| formula | space group | case | theory | remark | surface energy per unit area [J/m²] |
|---|---|---|---|---|---|
| (111)-oriented WO2 surface | Fm-3m | 14.1 Å thin film | HSE12s | doubtful: it includes the strain energy of another functional's geometry | 1.04 |
| monoclinic GeO2 | P21/c | (001) surface, 9.6 Å film | MS-B86bl | doubtful: it includes the strain energy of another functional's geometry | 0.87 |
| Bi2SO6 | C2/c | (001) surface, 11.7 Å film | DFT-PBEsol | - | 0.43 |
| (110)-oriented cubic ZnO2 surface | - | 6.9 Å thin film | SevenNet-l3i5 (machine-learned potential) | - | 1.03 |
| (010)-oriented Ba2Bi2O2Te3 surface | C2/m | 6.5 Å thin film | DFT (LDA) | doubtful: it includes the strain energy of another functional's geometry | 0.77 |
| (001)-oriented AuAl surface | P4/nmm | 21.0 Å thin film | DFT-r2SCAN | - | 0.97 |
| (110)-oriented FrTlCl3 surface | Fm-3m | 15.6 Å thin film | DFT-PBEsol | - | 0.12 |
| TiTe4 | P4/mcc | (110) surface, 18.2 Å film | MACE-MPA-0 (machine-learned potential) | - | 0.17 |
| (0001)-oriented Sr3MnN3 surface | P63/m | 10.4 Å thin film | MACE-MPA-0 (machine-learned potential) | - | 0.53 |
| BaSrCdAs2 | Cmc21 | (100) surface, 9.0 Å film | DFT-PBEsol | - | 0.86 |
| (010)-oriented CoNi3Si4 surface | Pmc21 | 11.3 Å thin film | DFT-PBEsol | - | 2.97 |
| (11-20)-oriented MgSn2As2 surface | R-3m | 8.1 Å thin film | DFT-PBEsol | - | 0.59 |
| CsPb2Cl5 | Immm | (100) surface, 8.7 Å film | DFT-PBEsol | - | 0.17 |
| (001)-oriented Ga2GeO5 surface | Cmcm | 14.4 Å thin film | HISS | doubtful: it includes the strain energy of another functional's geometry | 1.27 |
| TiMo3Ga2C2 | P3m1 | (11-20) surface, 7.6 Å film | MS1 | doubtful: it includes the strain energy of another functional's geometry | 2.40 |
| (11-20)-oriented FePt2Ni2 surface | R3m | 9.3 Å thin film | DFT-r2SCAN | - | 2.10 |